First-principles data

crystal  case  method  remark  result
amorphous Si₃₆F₈O₆₈ representing fluorosilicate glass (SiOF) with 7 at.% F  reaction Si-F + H2 → Si-H + HF of one molecule with one Si-F bond, at one 1.58 Å bond picked as typical, with the attacked Si bonded to F at 1.58, O at 1.60, O at 1.61 and O at 1.61 Å, and the leaving F to 1 Si, in the product  r2SCAN+rVV10  the glass is a bond-switching model  Bader charge of the attacked Si 3.12 e; Bader charge of the molecule's attacking H -0.65 e
methylated silica glass (SiCOH) with three Si atoms for every two methyl groups (simulation cell Si₂₇C₁₈O₄₅H₅₄)  reaction Si-O + HCl → Si-Cl + H-O of one molecule with one Si-O bond, at one 1.64 Å bond picked for a low product, with the attacked Si bonded to 3 O and 1 C, and the leaving O to 2 Si at an angle of 140° to the bond, in the product  r2SCAN+rVV10  the glass is a bond-switching model  Bader charge of the attacked Si 3.07 e; Bader charge of the leaving O -1.47 e; Bader charge of the molecule's Cl -0.77 e; Bader charge of the transferred H 0.65 e
hydrogenated amorphous silicon carbonitride (a-SiCN:H, 39 at.% H, Si₃₆N₂₂C₂₈H₅₄ cell)  reaction Si-H + HF → Si-F + H2 of one molecule with one Si-H bond, at one 1.47 Å bond picked as typical, with the attacked Si bonded to 1 H and 3 N, and the leaving H to 1 Si, at the transition state  r2SCAN+rVV10  the glass is a bond-switching model  Bader charge of the attacked Si 3.04 e; Bader charge of the leaving H -0.50 e; Bader charge of the molecule's F -0.77 e; Bader charge of the transferred H 0.46 e
a-SiC:H with 42 at.% H (modeled as Si₄₀C₄₄H₆₀)  reaction Si-C + H2 → Si-H + H-C of one molecule with one Si-C bond, at one 1.89 Å bond picked as typical, with the attacked Si bonded to 4 C, and the leaving C to 2 H and 2 Si at angles of 105°, 107° and 115° to the bond, at the transition state  r2SCAN+rVV10  the glass is a bond-switching model; the highest of 2 saddles  Bader charge of the attacked Si 2.69 e; Bader charge of the leaving C -1.19 e; Bader charge of the molecule's attacking H -0.49 e; Bader charge of the transferred H 0.19 e
amorphous SiO₂ network  reaction Si-O + H2 → Si-H + H-O of one molecule with one Si-O bond, before gas exposure, at one 1.62 Å bond chosen for a low TS, where the attacked Si is 4-fold coordinated by O and the leaving O is 2-fold coordinated by Si with a bond angle of 132°  r2SCAN+rVV10  a learned potential made the glass  Bader charge of the attacked Si 3.27 e; Bader charge of the leaving O -1.63 e